First-principles data

the reaction Si3H8* → SiH3SiHSiH3* + H* on Ru/Si-terminated CsCl-type RuSi(110) precovered with 6.2 CO per nm² (0.97 nm² cell) was studied in r2SCAN+rVV10//rev-vdW-DF2 (remark: the same calculation in rev-vdW-DF2 missed its lab check on clean surfaces' barriers; the barrier may be too high, as the path starts above the reactants' lowest state), where its saddle-point energy with respect to the gaseous reactant equals -0.53 eV and its coverage-induced shift of the transition-state energy from its clean-surface value, both relative to the gas phase equals 3.02 eV.
(Gd, H) co-doped anatase TiO$_{2}$ (1 Gd_Ti + 1 H_i in 16 f.u.) (most stable configuration found, stress-free, Pm symmetry) was studied in DD-PBE0 on r2SCAN+rVV10 geometries (remark: not checked against measurements; 4f levels left out), where its calculated VBM–CBM gap equals 3.62 eV.
Within r2SCAN, substitutional W–V_Al pair diffusion along the Σ3 (112)[1$\bar{1}$0] symmetric tilt grain boundary in CsCl-type IrAl (remark: not checked against measurements; may depend on the cell's width; not relaxed in its magnetic state) is found to have an energy change on moving the defect from bulk IrAl to the boundary (negative if energetically favourable) of -0.71 eV.
Within r2SCAN, an O atom (bonded to 4 In; 3.97 Å from the defect) at interstitial H (charge -1; as H on metal; nearest metals In at 1.8 Å, In at 1.9 Å, Zn at 2.2 Å, Zn at 3.5 Å and In at 3.5 Å) in a-InZnO (In:Zn = 5:1) (remark: such values missed their lab check; a learned potential made the glass; usually not the lowest form at this charge) is found to have an oxygen-17 quadrupolar coupling C_Q of -2.57 MHz and a η (EFG) of 0.81.
a Ge-centred dangling bond with Si₂Ge back-bonds near the SiO$_{2}$/Si$_{0.25}$Ge$_{0.75}$(001) interface with Si$_{0.25}$Ge$_{0.75}$ at its own relaxed lattice constant (0.9 Å into the Si0.25Ge0.75 from interface 1, total charge 0, reaction: Ge• + H2 → Ge-H + H) was studied in RPBE (remark: one path at one site in one model; the same calculation in HSE06 missed its lab check), where its reaction energy ΔE$_{r}$ with non-interacting reactants and non-interacting products equals 1.51 eV.
Within PBEsol, H_O in the TiN(001)/a-Ta$_{2}$O$_{5}$/TiN(001) stack with 5.2 excess O per nm² (2.3 Å from the outermost atomic plane of the electrode at interface 1, coordinated by 1 Ta and 1 Ti, 8.6×10¹³ cm⁻²) (remark: one site in one model; the defect moves or rebonds away from this site) is found to have an electron transfer to the electrode from the defect (QTAIM/Bader), number of electrons of 1.07 and a Bader effective charge of the H atom (negative = electrons gained) of 0.58 e.
Within RPBE//rev-vdW-DF2, SiH3N(CH3)2 adsorbed on Si-terminated TaSi2(10-12) precovered with 6.5 I per nm² (1.53 nm² cell) (remark: the same calculation in rev-vdW-DF2 missed its lab check on clean surfaces; the surface itself rearranges; an adsorbed state may be short-lived; it may split as it lands; the search may have missed a lower arrangement of the layer) is found to have an adsorption energy E$_{ads}$ (negative = bound) of 0.20 eV.
Within ωB97M-V/SMD//B3LYP-D4 with no outer waters, [Sc(NH$_{2}$O)(H$_{2}$O)$_{5}$]²⁺ in aqueous solution (distorted pentagonal bipyramidal, singlet, ligand bound by 1 O on N and 1 amine N; ligand, in any protonation state: hydroxylamine) is found to have a Wiberg bond order from Sc to the ligand's O on N of 0.66, a Wiberg bond index between Sc and the amine N of the ligand of 0.39, a smallest Sc–O(water) Wiberg bond index (WBI) of 0.28 and a Sc–H₂O Wiberg bond order (highest value) of 0.35.